beta-tin germanium (I4_1/amd) was studied in PBEsol, where its theoretical density equals 6.570 g/cc, its mean distance to the closest neighbouring atom equals 2.654 Å, its a-axis length equals 5.119 Å, its cell length c equals 2.802 Å and its average nearest-neighbor distance at the 6-coordinate Ge site equals 2.703 Å. When Ge (diamond, Fd-3m) is measured, the density is 5.36 g/cm³ (293 K).
A sheet of GeSe was studied in PBE, where its calculated band gap E_g equals 1.13 eV.
germanium carbide (P6_3/mmc) (started as NiAs type) was studied in r2SCAN+D3(BJ), where its theoretical density equals 6.790 g/cc, its mean distance to the closest neighbouring atom equals 2.180 Å, its a-axis length equals 3.043 Å, its cell length c equals 5.164 Å and its shortest interatomic distance involving Ge equals 2.180 Å.
Ga2AlP3 (I-4m2) (+1.5% biaxial strain in the (001) plane, other dimensions held) was studied in GFN1-xTB (tight binding), where its energy difference ΔE with respect to the unstrained lattice equals 4.677 meV atom⁻¹ and its average in-plane normal stress (+ tensile, − compressive) equals 2.193 GPa.